Simulation summary

Task: estimate the r2SCAN+rVV10 result for a free-standing wurtzite (P6_3mc) AlN(11-20) slab with 10 cation layers (double-sided H2O adsorption, 1 per side per 27 Å² cell) (remark: not checked against measurements).
Answer: mean bond distance from surface N to its 3 nearest-neighbor cations 1.81 Å, mean net Bader charge of surface N coordinated to 3 metal atoms -2.31 e, ⟨M–NH2⟩ bond length for surface NH2 on 1 metal center 1.79 Å, net Bader charge averaged over surface NH2 units each bonded to 1 metal ion -0.81 e, mean bond distance from surface O to its 3 nearest-neighbor cations 1.80 Å and mean net Bader charge of surface O coordinated to 3 metal atoms -1.71 e

Q: What does r2SCAN+rVV10 give for a free-standing (0001) film of 4 cation layers cut from wurtzite (P63mc) GaN (bare, faces named by its polarization as cut) (remark: not checked against measurements; the film left that phase as it relaxed, and what it became depends on the search)?
A: The average bond length d_avg of N coordinated to 3 metal atoms at the surface with negative polarization charge is 1.84 Å and the average Bader charge of 3-fold cation-coordinated nitrogen at the negatively polarized surface is -1.63 e.